Calculated properties

formula  symmetry  system  theory  remark  result
initially bare Co(0001), after adsorbing 9.5 H per nm²  -  0.63 nm² cell  RPBE//r²SCAN+rVV10  r2SCAN+rVV10 missed its lab check on level shifts  electron work function 4.85 eV; Φ(modified) − Φ(unmodified) 0.02 eV
Al-terminated NiAl(100) with an adlayer of CN  -  in-plane cell area 1.0 nm²  rev-vdW-DF2  the surface itself rearranges; at best metastable in rev-vdW-DF2  WF at 10.0 per nm² 7.45 eV; layer-averaged Bader charge of the adsorbates at a surface density of 10.0 nm⁻² -1.00 e; WF at 12.1 per nm² 8.28 eV; layer-averaged Bader charge of the adsorbates at a surface density of 12.1 nm⁻² -0.94 e
S-adsorbed Ag(111) (θ = 3.5 S/nm², initially adsorbate-free surface)  -  surface area of 0.86 nm² per cell  r²SCAN+rVV10  this method missed its lab check on level shifts  electron work function 5.72 eV; Φ(modified) − Φ(unmodified) 1.22 eV
CuAl2  I4/mcm  free-standing 0.99 nm thick (110) film, 9 atomic layers, both faces Al-terminated and cut 1.35 Å above the next Al layer, with 4.9 Cl atoms/nm² adsorbed in an ordered layer on the top face  RPBE on rescaled r²SCAN geometries  this method missed its lab check on elements' work functions  average work function of the top and bottom surfaces 4.38 eV
Br-adsorbed Ir(100) (θ = 3.4 Br/nm², initially adsorbate-free surface)  -  surface area of 1.18 nm² per cell  RPBE//r²SCAN+rVV10  r2SCAN+rVV10 missed its lab check on level shifts  electron work function 4.79 eV; Φ(modified) − Φ(unmodified) -0.62 eV
Pd₂Al₃  P3̄m1  free-standing [101̄0] nanowire (d = 1.03 nm), 38-atom Al₂₂Pd₁₆ repeat unit  PBEsol on rescaled r²SCAN geometries  this method missed its lab check on elements' work functions  Φ 4.39 eV
F-covered ZrN(100) at a coverage of 2.4 F atoms/nm², starting from the clean surface  -  surface area of 0.84 nm² per cell  r²SCAN+rVV10  -  electron work function 3.78 eV; Φ(modified) − Φ(unmodified) 1.49 eV
Pt₂Al₃  P3̄m1  self-supporting film (orientation (011̄2), thickness 0.21 nm), 3-layer slab  DFT-r2SCAN  this method missed its lab check on elements' work functions; may not be converged in k-points  Φ 4.77 eV